First-principles data

ordered ReSe0.5Te1.5 in P-1, isolated sheet, thickness 1 layer; rVV10; conduction-band effective mass 1.70 mₑ
Sr3BiS4 in I4/mmm, neutral hydrogen interstitial defect (H_i), 32-atom cell, μ_i = μ_i(pure element); DFT-HSE06 (remark: doubtful: it includes the strain energy of another functional's geometry); formation enthalpy 0.11 eV
Ir3Co4 (11-20) in R-3m, 6.6 Å slab; DFT (LDA); E_vac − E_F 4.47 eV
Mg4La2NiAu in Amm2, neutral missing magnesium atom (v_Mg) (next to 1 Au, 5 La, 4 Mg and 2 Ni), 32-atom cell, μ_i = μ_i(pure element); r²SCAN+SOC; formation enthalpy 1.69 eV